First-principles data

Task: estimate the rev-vdW-DF2//r2SCAN+rVV10 result for the etch step (*NH)3SiF + HF(g) + HF(g) → (*NH)2SiF2 + *NH2 + HF(g) (HF breaking the Si-N back bond, with a second HF as the proton's relay; NH in place of three of the site's O neighbours) on α-cristobalite SiO2(101) with 4.9 single silanols per nm² (1.63 nm² cell) (remark: not checked against measurements; a proton is already shared or passed in the adsorbed state).
Answer: co-adsorption energy of both molecules before reaction (negative if bound) -1.11 eV

Task: estimate the HSE06-D3(BJ)//r2SCAN+rVV10 with a ωB97M-V cluster correction result for the etch step (*N)2SiF2 + HF(g) + HF(g) → (*N)SiF3 + *NH + HF(g) (HF breaking the Si-N back bond, with a second HF as the proton's relay; once the site has reacted with 1 HF; the site also has a dative bond to *NH2) on (0001) face of beta-Si3N4 bearing 6.0 fluorine atoms and 6.0 NH groups per square nanometer (1.50 nm² slab model) (remark: not checked against measurements).
Answer: co-adsorption energy of both molecules before reaction (negative if bound) -0.98 eV

Q: What does r2SCAN+rVV10 give for the etch step (*Si)2Si(OH)2 + H2O(g) + H2O(g) → (*Si)Si(OH)3 + *SiH + H2O(g) (H2O breaking the Si-Si back bond, with a second H2O as the proton's relay; once the site has reacted with 1 H2O) on Si0.5Ge0.5(100)-2×1 with one H saturating the dangling bond of each dimer atom (target Si starting with two Si–O bonds (1.64, 1.65 Å) and two Si–Si bonds (2.36, 2.36 Å), 2.36 Å bond severed, in-plane cell area 1.22 nm²) (remark: not checked against measurements; one random arrangement of the alloy)?
A: The co-adsorption energy of both molecules before reaction (negative if bound) is -1.11 eV, the reaction energy (from the separated reactants to the separated products) is -0.87 eV, the reaction energy (from the separated reactants to the separated products, at the best site found) is -0.94 eV, the reaction energy (from the separated reactants to the adsorbed products, before desorption) is -1.22 eV and the desorption energy of the gaseous product is 0.35 eV.

Q: What does r2SCAN+rVV10 give for the etch step (*Ge)2(*GeH)Ge(SH) + HF(g) + H2O(g) → (*Ge)(*GeH)GeF(SH) + *GeH + H2O(g) (HF breaking the Ge-Ge back bond, with H2O as the proton's relay) on Ge(100)-(2×1), with one SH and one H on each dimer, and every SH on the same side of the row (at a site where one Ge atom starts bonded to S at 2.26, Ge at 2.45, Ge at 2.46, Ge at 2.50 Å, 1.28 nm² cell) (remark: not checked against measurements)?
A: The co-adsorption energy of both molecules before reaction (negative if bound) is -1.11 eV, the reaction energy (from the separated reactants to the separated products) is 0.37 eV, the reaction energy (from the separated reactants to the separated products, at the best site found) is 0.13 eV and the reaction energy (from the separated reactants to the adsorbed products, before desorption) is -0.14 eV.